DFT results

Within r2SCAN meta-GGA, an H atom (neighbours Zn at 1.66 Å (which has 4 O), In at 1.87 Å (4 O); nearest O at 2.50 and 2.51 Å) at interstitial H (charge -1; as H on metal; nearest metals Zn at 1.7 Å, In at 1.9 Å, Zn at 3.0 Å, Ga at 3.3 Å and Ga at 3.5 Å) in amorphous InGaZnO4 of low density (5.53 g/cm³) (remark: such values missed their lab check, which had only other elements; a learned potential made the glass; usually not the lowest form at this charge) is found to have a C_Q (e²qQ/h) of ²H of 0.064 MHz and a η (EFG) of 0.37.